First-principles data

compound & symmetry & functional & result \\
\hline
Ag$_2$ZnGeTe$_4$ & I$\bar{4}$, no. 82 & DFT (r2SCAN) & bulk modulus 46 GPa \\
Cu$_3$AlSe$_4$ & I$\bar{4}$2m, no. 121 & DFT (r2SCAN) & shear modulus 18 GPa; Young's modulus 51 GPa \\